{"compound": "Si dangling bond (backed by three C) with added SH near the interface of SiO2 on the polar faces of 4H-SiC (model 3)", "system": "d = 0.7 Å into 4H-SiC, interface 1: SiO2/Si-face 4H-SiC(0001)", "method": "HISS", "remark": "one site in one model; shallow levels aren't counted; a lower structure may be missing; its depth differs with its charge", "stable charge across the gap of 4H-SiC [e]": 0.00}